Q: What does PBEsol with spin–orbit coupling give for Ge₅Te₆ (R3̄m)?
A: The highest phonon energy is 24 meV.

Task: estimate the r2SCAN meta-GGA result for YHfSbO₆ (P3̄1c) (at a temperature of 300 K).
Answer: lattice thermal conductivity within one 100 nm grain (a) 5.3 W/(m K), lattice thermal conductivity within one 100 nm grain (b) 5.3 W/(m K) and lattice thermal conductivity within one 100 nm grain (c) 4.3 W/(m K)

Q: What does r2SCAN+rVV10 give for C₆H₄HgN₄S₂ (C2/c)?
A: The rms displacement at 298 K (N, a) is 0.189 Å, the rms displacement at 298 K (N, b) is 0.163 Å, the rms displacement at 298 K (N, c) is 0.169 Å, the rms displacement at 298 K (H, a) is 0.297 Å, the rms displacement at 298 K (H, b) is 0.219 Å and the rms displacement at 298 K (H, c) is 0.231 Å.

Q: What does r2SCAN with spin–orbit coupling give for holes in BaIrP (P2₁3) (remark: The undoped crystal's own electrons and holes change the coefficient by 10 μV/K or more up to 10²¹ per cm³ at 300 K, up to 10²¹ at 600 K and up to 10²¹ at 900 K, and the second set's often at heavier doping and lower temperature too. Those values, of which some even have their sign reversed, hang on the overlap, and on giving electrons and holes the same relaxation time. r2SCAN can close a real gap. HSE06 gives these bands no gap)?
A: The Seebeck coefficient at 300 K (doping 1e+18 per cm³) is -1 μV/K, the Seebeck coefficient at 300 K (doping 1e+19 per cm³) is -1 μV/K, the Seebeck coefficient at 300 K (doping 1e+20 per cm³) is -1 μV/K and the Seebeck coefficient at 300 K (doping 1e+21 per cm³) is 2 μV/K.

Q: What does r2SCAN meta-GGA give for CaO?
A: The specific heat at 300 K is 0.762 J/(g K).

Task: estimate the HSE06 with spin–orbit coupling result for conduction electrons in CaMoN₃ (C2/m).
Answer: Seebeck coefficient at 900 K (doping 1e+18 per cm³) -821 μV/K, Seebeck coefficient at 900 K (doping 1e+19 per cm³) -626 μV/K, Seebeck coefficient at 900 K (doping 1e+20 per cm³) -427 μV/K and Seebeck coefficient at 900 K (doping 1e+21 per cm³) -228 μV/K

Task: estimate the r2SCAN+rVV10 result for AgAuAl₂Te₄ (I4̄) (at a temperature of 300 K).
Answer: lattice thermal conductivity 0.45 W/(m K), isotopically pure lattice thermal conductivity 0.45 W/(m K), lattice thermal conductivity in 100 nm grains 0.39 W/(m K), lattice thermal diffusivity 0.35 mm²/s, isochoric heat capacity 1.31 MJ/(m³ K) and heat capacity weighted anharmonic linewidth percent of frequency 7.7

Task: estimate the r2SCAN meta-GGA result for ordered Ga₀.₈₇₅Al₀.₁₂₅As (F4̄3m).
Answer: rms displacement along one axis at 0 K (Ga) 0.043 Å, rms displacement along one axis at 0 K (Al) 0.051 Å and rms displacement along one axis at 0 K (As) 0.040 Å